First-principles data

| crystal | case | theory | remark | net Mo atom uptake per ALD cycle at 300 °C [atoms/nm²] |
|---|---|---|---|---|
| Mo thermal ALD on Mo(110) with MoO2I2 as the precursor and CO as the co-reactant | doses: 10 Pa for 2 s then 100 Pa for 10 s, with 5 s purges | a mean-field microkinetic model on r2SCAN+rVV10//rev-vdW-DF2 (worse than guessing on published processes) | this model missed its lab check; saturation is unsure, as dense layers rebuild the surface; no growth of Mo, with solid C favoured; that may be false, as this functional puts deposition too far uphill | 0.00 |